Calculations on the reaction CH3NCH* → CH3NC* + H* on Ni(111) with rev-vdW-DF2 (remark: not checked against measurements) yield a ΔE of reaction with adsorbates at infinite separation of -0.20 eV.
Calculations on the reaction In(NH2)2* + F* → In vacancy + InF(NH2)2(g) at a top In atom (originally bonded to 3 O and 3 F) on F-covered bixbyite In₂O₃(111) with 3.4 F atoms per nm² (1.78 nm² cell) with ωB97M-V//r²SCAN+rVV10 (remark: not checked against measurements) yield an energy required for desorption of the etch product of 6.13 eV.
With r2SCAN meta-GGA, we obtain for an O atom (bonded to 2 In and 2 Zn; 3.20 Å from the defect) at an O vacancy with one H 4.1 Å away (charge -1; as H on metal; the missing O was bonded to 2 In and 2 Zn; the metals nearest to the vacant site are Zn at 1.6 Å, In at 1.8 Å, In at 2.5 Å, In at 3.1 Å and Zn at 3.3 Å) in amorphous InZnO_x (In/Zn = 1/1) (remark: such values missed their lab check; a learned potential made the glass; metals trap two of the electrons, and in HSE06 such forms are almost never as stable as charge +1) a ¹⁷O QCC (C_Q) of 1.62 MHz and an asymmetry η_Q of the quadrupole coupling tensor of 0.57.
Calculations on an O atom (bonded to 2 In and 2 Zn; 2.80 Å from the defect) at interstitial H (charge -1; as H on metal; nearest metals In at 1.8 Å, In at 2.0 Å, Zn at 2.9 Å, Zn at 3.1 Å and In at 3.4 Å) in amorphous InZnO_x (In/Zn = 2/1) with LAK on r²SCAN geometries (remark: such values missed their lab check; a learned potential made the glass; usually not the lowest form at this charge) yield a ¹⁷O QCC (C_Q) of 2.45 MHz.
Calculations on Au_Ge in argutite (GeO₂) (charge -1, spin 1, about D2h symmetry, nucleus: Ge with 6 O at 1.82 to 1.94 Å, 2.92 Å from the atom with the most spin, mean of 2 alike) with HSE06 hybrid DFT yield an e²qQ/h of ⁷³Ge of -31.2 MHz, an asymmetry of the EFG tensor of 0.12, a spin density integrated over the atom's Voronoi cell of -0.001 electrons, a spin-up minus spin-down s occupation in the atom's PAW sphere of -0.003 electrons and a p contribution to the site's PAW-sphere spin magnetisation of -0.001 electrons.
With r²SCAN on HSE06 geometries, we obtain for C on O's site next to C on O's site in monoclinic ZrO2 (P21/c) (charge +1, spin 1/2, on the O site with 3 Zr at a mean 2.09 Å and the O site with 3 Zr at a mean 2.09 Å, about C1 symmetry) an integrated spin density summed over all C sites of 0.47 electrons, an integrated spin density summed over all O sites of 0.18 electrons and an integrated spin density summed over all Zr sites of 0.35 electrons.
With r²SCAN+rVV10, we obtain for one V atom on free-standing monolayer 1H-MoS2 with three empty S columns about one ring (where it lands) a Bader charge of V of 0.73 e, a Hirshfeld magnetic moment of V of 0.39 Bohr magnetons, a net magnetic moment (spin) of 1 Bohr magnetons, a shortest V–Mo distance d_min of 2.39 angstrom and a shortest V–S distance d_min of 2.49 angstrom.
With DFT (PBEsol), we obtain for La/V co-substituted Pca2₁ HfO₂ (La on 6.25% of cation sites, V on 6.25% of cation sites) (stress-free, one quasi-random Hf28La2V2O64 cell) (remark: not checked against measurements) an ε_∞ (mean) of 5.37.